Relaxed structures from a DFT study of CH2NN adsorbed on Pt(111)

They can include metastable forms and reference structures, such as a clean host or a free molecule. Learned potentials proposed many of the starting structures, and made any amorphous part.

A slab (CH2N2Pt76), relaxed in rev-vdW-DF2 with the first 38 atoms held:
81
Lattice="12.1874 0 0 -6.0937 10.5546 0 0 0 22.5" pbc="T T F"
Pt 0 0 6
Pt 4.811 0.555 6
Pt 9.622 1.111 6
Pt 2.245 1.667 6
Pt 7.056 2.222 6
Pt -0.321 2.777 6
Pt 4.49 3.333 6
Pt 9.301 3.889 6
Pt 1.924 4.444 6
Pt 6.735 5 6
Pt -0.641 5.555 6
Pt 4.169 6.111 6
Pt -3.207 6.666 6
Pt 1.604 7.222 6
Pt 6.414 7.777 6
Pt -0.962 8.333 6
Pt 3.849 8.888 6
Pt -3.528 9.444 6
Pt 1.283 9.999 6
Pt 3.207 0.37 8.283
Pt 8.018 0.926 8.283
Pt 0.641 1.481 8.283
Pt 5.452 2.037 8.283
Pt 10.263 2.592 8.283
Pt 2.886 3.148 8.283
Pt 7.697 3.703 8.283
Pt 0.321 4.259 8.283
Pt 5.132 4.814 8.283
Pt -2.245 5.37 8.283
Pt 2.566 5.925 8.283
Pt 7.377 6.481 8.283
Pt 0 7.036 8.283
Pt 4.811 7.592 8.283
Pt -2.566 8.147 8.283
Pt 2.245 8.703 8.283
Pt -5.132 9.258 8.283
Pt -0.321 9.814 8.283
Pt 4.49 10.369 8.283
Pt 1.598 0.186 10.535
Pt 6.42 0.733 10.535
Pt 11.22 1.295 10.534
Pt 3.849 1.85 10.538
Pt 8.656 2.401 10.536
Pt 1.28 2.965 10.54
Pt 6.092 3.518 10.536
Pt -1.288 4.076 10.538
Pt 3.533 4.635 10.528
Pt 8.333 5.186 10.539
Pt 0.964 5.743 10.536
Pt -1.612 6.853 10.535
Pt 0.642 8.517 10.542
Pt -1.929 9.624 10.533
Pt 5.78 6.315 10.574
Pt 3.213 7.425 10.571
Pt -4.196 7.965 10.572
Pt 5.445 9.064 10.602
Pt 2.901 10.168 10.574
Pt 0.008 0.052 12.818
Pt 4.812 0.569 12.829
Pt 9.618 1.141 12.831
Pt 2.25 1.684 12.832
Pt 7.054 2.226 12.833
Pt -0.324 2.801 12.834
Pt 4.487 3.339 12.831
Pt 9.298 3.902 12.831
Pt 1.916 4.452 12.831
Pt 6.735 4.987 12.827
Pt -0.646 5.566 12.83
Pt 4.146 6.091 12.815
Pt -3.199 6.672 12.828
Pt 1.585 7.222 12.831
Pt -0.966 8.344 12.832
Pt -3.515 9.47 12.824
Pt 1.266 10.018 12.838
Pt 6.417 7.789 12.977
Pt 3.815 8.91 12.996
N 6.161 7.884 14.995
C 3.944 8.857 15.06
H 3.143 8.235 15.486
N 5.2 8.302 15.528
H 3.872 9.871 15.484

A slab (CH2N2Pt76), relaxed in rev-vdW-DF2 with the first 38 atoms held:
81
Lattice="12.1874 0 0 -6.0937 10.5546 0 0 0 22.5" pbc="T T F"
Pt 0 0 6
Pt 4.811 0.555 6
Pt 9.622 1.111 6
Pt 2.245 1.667 6
Pt 7.056 2.222 6
Pt -0.321 2.777 6
Pt 4.49 3.333 6
Pt 9.301 3.889 6
Pt 1.924 4.444 6
Pt 6.735 5 6
Pt -0.641 5.555 6
Pt 4.169 6.111 6
Pt -3.207 6.666 6
Pt 1.604 7.222 6
Pt 6.414 7.777 6
Pt -0.962 8.333 6
Pt 3.849 8.888 6
Pt -3.528 9.444 6
Pt 1.283 9.999 6
Pt 3.207 0.37 8.283
Pt 8.018 0.926 8.283
Pt 0.641 1.481 8.283
Pt 5.452 2.037 8.283
Pt 10.263 2.592 8.283
Pt 2.886 3.148 8.283
Pt 7.697 3.703 8.283
Pt 0.321 4.259 8.283
Pt 5.132 4.814 8.283
Pt -2.245 5.37 8.283
Pt 2.566 5.925 8.283
Pt 7.377 6.481 8.283
Pt 0 7.036 8.283
Pt 4.811 7.592 8.283
Pt -2.566 8.147 8.283
Pt 2.245 8.703 8.283
Pt -5.132 9.258 8.283
Pt -0.321 9.814 8.283
Pt 4.49 10.369 8.283
Pt 1.606 0.176 10.533
Pt 6.418 0.73 10.522
Pt 11.234 1.313 10.536
Pt 3.848 1.83 10.524
Pt 8.662 2.422 10.528
Pt 1.296 2.972 10.53
Pt 6.093 3.507 10.539
Pt -1.261 4.095 10.538
Pt 8.351 5.193 10.53
Pt 5.784 6.294 10.542
Pt -1.598 6.855 10.537
Pt -1.929 9.6 10.537
Pt 2.907 10.192 10.544
Pt 3.547 4.628 10.556
Pt 0.999 5.777 10.59
Pt 3.247 7.406 10.62
Pt -4.217 7.952 10.617
Pt 0.671 8.498 10.574
Pt 5.456 9.071 10.557
Pt 0.034 0.064 12.819
Pt 4.813 0.514 12.827
Pt 9.636 1.252 12.843
Pt 2.259 1.643 12.831
Pt 7.079 2.216 12.84
Pt -0.292 2.82 12.837
Pt 4.514 3.196 12.848
Pt 9.339 3.927 12.838
Pt 1.932 4.399 12.837
Pt 6.815 4.943 12.8
Pt -0.603 5.574 12.845
Pt -3.163 6.665 12.846
Pt -0.95 8.329 12.843
Pt 3.794 9.161 12.834
Pt -3.534 9.434 12.845
Pt 1.241 10.044 12.82
Pt 4.236 5.851 12.853
Pt 1.693 7.224 12.991
Pt 6.384 7.776 12.981
N 4.887 7.184 14.254
N 3.949 8.029 14.558
C 2.638 7.503 14.868
H 2.696 6.526 15.366
H 2.066 8.255 15.422

A slab (CH2N2Pt76), relaxed in rev-vdW-DF2 with the first 38 atoms held:
81
Lattice="12.1874 0 0 -6.0937 10.5546 0 0 0 22.5" pbc="T T F"
Pt 0 0 6
Pt 4.811 0.555 6
Pt 9.622 1.111 6
Pt 2.245 1.667 6
Pt 7.056 2.222 6
Pt -0.321 2.777 6
Pt 4.49 3.333 6
Pt 9.301 3.889 6
Pt 1.924 4.444 6
Pt 6.735 5 6
Pt -0.641 5.555 6
Pt 4.169 6.111 6
Pt -3.207 6.666 6
Pt 1.604 7.222 6
Pt 6.414 7.777 6
Pt -0.962 8.333 6
Pt 3.849 8.888 6
Pt -3.528 9.444 6
Pt 1.283 9.999 6
Pt 3.207 0.37 8.283
Pt 8.018 0.926 8.283
Pt 0.641 1.481 8.283
Pt 5.452 2.037 8.283
Pt 10.263 2.592 8.283
Pt 2.886 3.148 8.283
Pt 7.697 3.703 8.283
Pt 0.321 4.259 8.283
Pt 5.132 4.814 8.283
Pt -2.245 5.37 8.283
Pt 2.566 5.925 8.283
Pt 7.377 6.481 8.283
Pt 0 7.036 8.283
Pt 4.811 7.592 8.283
Pt -2.566 8.147 8.283
Pt 2.245 8.703 8.283
Pt -5.132 9.258 8.283
Pt -0.321 9.814 8.283
Pt 4.49 10.369 8.283
Pt 6.428 0.753 10.528
Pt 11.237 1.299 10.531
Pt 8.684 2.416 10.528
Pt 6.102 3.514 10.541
Pt -1.257 4.085 10.539
Pt 3.522 4.615 10.538
Pt 8.352 5.193 10.527
Pt 0.963 5.729 10.536
Pt 5.765 6.28 10.527
Pt 3.187 7.399 10.536
Pt 5.442 9.061 10.535
Pt 2.892 10.182 10.523
Pt 1.607 0.182 10.553
Pt 3.851 1.84 10.573
Pt 1.312 2.925 10.599
Pt -1.588 6.892 10.603
Pt -4.177 7.972 10.553
Pt 0.609 8.523 10.582
Pt -1.934 9.645 10.59
Pt 5.009 0.67 12.849
Pt 9.653 1.129 12.831
Pt 7.157 2.281 12.839
Pt -0.307 2.777 12.845
Pt 4.506 3.366 12.827
Pt 9.34 3.902 12.831
Pt 1.918 4.448 12.845
Pt 6.737 4.999 12.837
Pt -0.629 5.578 12.844
Pt 4.146 6.09 12.836
Pt -3.222 6.601 12.841
Pt 1.587 7.221 12.832
Pt 6.312 7.711 12.836
Pt 3.824 8.872 12.831
Pt -3.714 9.285 12.849
Pt 1.364 10.011 12.813
Pt 6.039 10.548 12.81
Pt 2.269 1.62 12.985
Pt -1.055 8.411 13.036
N -1.58 9.908 14.369
N -2.854 10.026 14.579
C 2.708 0.786 14.874
H 1.762 0.683 15.417
H 3.45 1.422 15.374

A slab (CH2N2Pt76), relaxed in rev-vdW-DF2 with the first 38 atoms held:
81
Lattice="12.1874 0 0 -6.0937 10.5546 0 0 0 22.5" pbc="T T F"
Pt 0 0 6
Pt 4.811 0.555 6
Pt 9.622 1.111 6
Pt 2.245 1.667 6
Pt 7.056 2.222 6
Pt -0.321 2.777 6
Pt 4.49 3.333 6
Pt 9.301 3.889 6
Pt 1.924 4.444 6
Pt 6.735 5 6
Pt -0.641 5.555 6
Pt 4.169 6.111 6
Pt -3.207 6.666 6
Pt 1.604 7.222 6
Pt 6.414 7.777 6
Pt -0.962 8.333 6
Pt 3.849 8.888 6
Pt -3.528 9.444 6
Pt 1.283 9.999 6
Pt 3.207 0.37 8.283
Pt 8.018 0.926 8.283
Pt 0.641 1.481 8.283
Pt 5.452 2.037 8.283
Pt 10.263 2.592 8.283
Pt 2.886 3.148 8.283
Pt 7.697 3.703 8.283
Pt 0.321 4.259 8.283
Pt 5.132 4.814 8.283
Pt -2.245 5.37 8.283
Pt 2.566 5.925 8.283
Pt 7.377 6.481 8.283
Pt 0 7.036 8.283
Pt 4.811 7.592 8.283
Pt -2.566 8.147 8.283
Pt 2.245 8.703 8.283
Pt -5.132 9.258 8.283
Pt -0.321 9.814 8.283
Pt 4.49 10.369 8.283
Pt 6.415 0.744 10.535
Pt 8.667 2.406 10.534
Pt 6.092 3.517 10.535
Pt -1.274 4.065 10.527
Pt 3.533 4.63 10.543
Pt 8.343 5.183 10.537
Pt 0.968 5.737 10.535
Pt 5.778 6.302 10.534
Pt -1.598 6.85 10.54
Pt 3.218 7.412 10.536
Pt -4.162 7.966 10.535
Pt 0.648 8.518 10.538
Pt -1.919 9.632 10.534
Pt 2.895 10.186 10.54
Pt 1.605 0.198 10.6
Pt 11.245 1.28 10.576
Pt 3.835 1.849 10.574
Pt 1.302 2.951 10.573
Pt 5.474 9.095 10.57
Pt 4.841 0.559 12.83
Pt 9.614 1.133 12.83
Pt 7.065 2.239 12.832
Pt -0.323 2.825 12.818
Pt 4.518 3.354 12.837
Pt 9.312 3.904 12.829
Pt 1.936 4.48 12.831
Pt 6.751 5.006 12.83
Pt -0.629 5.575 12.832
Pt 4.185 6.126 12.832
Pt -3.191 6.668 12.833
Pt 1.616 7.239 12.831
Pt 6.434 7.768 12.826
Pt -0.939 8.341 12.833
Pt 3.855 8.896 12.827
Pt -3.486 9.425 12.818
Pt 1.299 10.011 12.83
Pt 0.012 0.008 12.977
Pt 2.28 1.701 12.991
N 0.234 0.176 14.995
C 2.171 1.63 15.055
N 1.076 0.802 15.526
H 3.094 1.209 15.482
H 2.011 2.635 15.475
